Within r2SCAN meta-GGA, hexagonal BaMg3Zn2 (space group P6/mmm) is found to have a calculated density of 3.75 g/cm3, a signed distance to the hull of all other phases (positive above) of 24 meV/atom, a cohesive energy per atom of 1.82 eV/atom and a N(EF) of 0.61 per eV per atom. The (10-10) surface of hexagonal Ta4CoC2 (space group P63/mmc) was studied in r2SCAN meta-GGA, where its specific surface energy equals 2.4 J/m².